DFT results

## AgHg2InSe4 (I-42m)
PBEsol results
lowest zone-centre optic mode frequency (negative when imaginary): 23.57 cm⁻¹